CoSi (P213), free-standing 0.62 nm thick (110) film, 12 atomic layers, both faces Si-terminated and cut 0.58 Å above the next Co/Si layer, with 3.7 Cl atoms/nm² adsorbed in an ordered layer on the top face by PBEsol on rescaled r²SCAN geometries (remark: functionals differ widely on its moments) => highest atom-resolved magnetic moment 0.28 Bohr magnetons, minimum local magnetic moment (negative if antiparallel to the largest) 0.00 Bohr magnetons, net magnetic moment per 17-atom cell (sum of atomic moments) 0.64 Bohr magnetons